| compound | space group | functional | remark | result |
|---|---|---|---|---|
| FeCo2Al4 | I4/mmm | MACE-MPA-0 (machine-learned potential) | - | shear modulus (Hill average) 92.01 GPa; Young's modulus (Hill average) 229.1 GPa; elastic constant C11 260.9 GPa; elastic constant C12 96.07 GPa; elastic constant C13 98.31 GPa; elastic constant C33 240.9 GPa |
| BiSbS2O6F2 | Pm | optPBE-vdW | doubtful | hole mass (harmonic mean over directions) 1.724 m_e |